crystal & symmetry & case & method & result \\
\hline
NbSn3S8 & P2/m & sheet, 2 layers & rVV10 & cleavage energy 0.36 J/m^2 \\
bismuth disulfide & C2/m & iodine-for-sulfur substitution (IS) (site 4 of 4), 1 in 24 & r2SCAN+D3(BJ) & total spin magnetic moment of the cell 1 μ_B; highest spin moment of any atom 0.509 μ_B \\